At the B2GP-PLYP-D3(BJ)//ωB97X-D3(BJ) level, the gas-phase dissociative electron attachment e⁻ + AlMe2(hmds) → AlMe(hmds) + CH3⁻ (hmds: bis(trimethylsilyl)amido) (remark: not checked against measurements) shows an E_th (thermochemical, 0 K) of 3.58 eV.

According to rev-vdW-DF2, *HCHO → *CH2 + *O on CO*-precovered Ru(0001), 9.8 CO* nm⁻² (slab cell with a surface area of 1.02 nm²) (remark: this method missed its lab check on clean surfaces' barriers; any barrier to entering the layer is left out) has a transition-state energy relative to the gas-phase reactant of -0.10 eV.